Simulation summary

Within r²SCAN, Co4Ni4IrCu3 (space group P-3m1) (remark: the magnetic order is undecided) is found to have a magnetic moment of 0.89 μB per atom. Within r²SCAN, SrRu3O6 (space group C2/m, No. 12) (remark: the magnetic order is undecided) is found to have a magnetic moment of 0.40 μB per atom. Within HSE, Zn2I3F (space group Cmc21, No. 36) is found to have a magnetic moment of 0.00 μB per atom. LuAlTeS2 (space group R-3m, No. 166) was studied in HSE06+D3, where its magnetic moment equals 0.00 μB per atom. cubic magnesium phosphide was studied in r2SCAN+rVV10, where its magnetic moment equals 0.00 μB per atom. Li5Nb4SbF30 (space group P3, No. 143) was studied in r2SCAN+rVV10, where its magnetic moment equals 0.00 μB per atom. Within r2SCANh, Tl4Sr8PdUNb10O40 (space group P4/m) is found to have a magnetic moment of 0.00 μB per atom. Within r²SCAN, Y2HfTa2Ge4 (space group P41, No. 76) is found to have a magnetic moment of 0.00 μB per atom. Tl2TiF6 (space group P-3m1, No. 164) was studied in r2SCAN+U+rVV10, where its magnetic moment equals 0.00 μB per atom. Within HSEsol, K40Cu8PtO16Se7 (space group I4/mmm) is found to have a magnetic moment of 0.00 μB per atom. Within r²SCAN, NiPd4Pt8Al (space group P4/mbm, No. 127) (remark: the magnetic order is undecided) is found to have a magnetic moment of 0.28 μB per atom. Within HSE, SnGe2Si (space group I-42d, No. 122) is found to have a magnetic moment of 0.00 μB per atom. NaYB4C4 (space group I422, No. 97) was studied in HSE, where its magnetic moment equals 0.00 μB per atom. Within r2SCAN+U, Ba3PdV4(PO4)8 (space group C2, No. 5) (remark: the magnetic order is undecided) is found to have a magnetic moment of 0.04 μB per atom. Within r²SCAN, B5C2N5 (space group Cm, No. 8) is found to have a magnetic moment of 0.00 μB per atom. Within r²SCAN, Y32RhBi15Sb16 (space group Pm-3m) is found to have a magnetic moment of 0.00 μB per atom. Within r²SCAN, KMo3O6 (space group P-1, No. 2) is found to have a magnetic moment of 0.00 μB per atom. Within r2SCAN+rVV10, GeSi3 (space group R-3m, No. 166) is found to have a magnetic moment of 0.00 μB per atom. hafnium disulphide (space group R-3m, No. 166) was studied in HSE06+D3, where its magnetic moment equals 0.00 μB per atom. Within r²SCAN, Os3Se8 (space group R-3) is found to have a magnetic moment of 0.00 μB per atom. Within r²SCAN, InAl(PO4)2 (space group C2/m) is found to have a magnetic moment of 0.00 μB per atom. La3InO6 (space group Ia-3, No. 206) was studied in r²SCAN, where its magnetic moment equals 0.00 μB per atom. Within r²SCAN, Ni3Ga3Bi (space group P-3m1, No. 164) is found to have a magnetic moment of 0.00 μB per atom. Within r²SCAN, Zr3TiC2N2 (space group R-3m) is found to have a magnetic moment of 0.00 μB per atom.